Computed values

formula & symmetry & case & method & remark & result \\
\hline
hexagonal YSe & P63mc, #186 & - & BLYP & doubtful: it relaxed to a cell whose proportions differ from the given one's by over 8% & density of states within about 0.2 eV of the Fermi level 1.624 states/eV per atom; mean Fermi velocity 1.845 10⁵ m/s; shear modulus (Hill average) 3.81 GPa; Young's modulus (Hill average) 11.11 GPa; energy relative to the rocksalt structure 352.5 meV/atom; Poisson's ratio (Hill average) 0.456 \\
Mn2CoZn & F-43m & - & r²SCAN+rVV10 & not the ground state & largest spin moment on one atom 3.659 μB \\
monoclinic Ba6SSe3Te2 & C2/m, #12 & biaxially strained by -2.4% in the (100) plane, cell otherwise fixed & PBEsol & - & energy relative to the unstrained cell 15.33 meV/atom; mean in-plane stress, positive in tension -2.875 GPa \\
tetragonal CaSnN2 & P4/nmm, #129 & - & PBEsol & - & extinction coefficient at 193 nm 1.467 \\